DFT results

With LAK on r²SCAN geometries, we obtain for an O atom (bonded to 1 In and 3 Zn; 2.96 Å from the defect) at an O vacancy (charge 0; the missing O was bonded to 3 In; nearest metals In at 1.9 Å, In at 2.0 Å, In at 2.1 Å, Zn at 2.9 Å and Ga at 3.4 Å) in amorphous InGaZnO4 quenched at 3 K/ps (remark: such values missed their lab check; a learned potential made the glass) a ¹⁷O NMR quadrupolar coupling parameter C_Q of -2.50 MHz.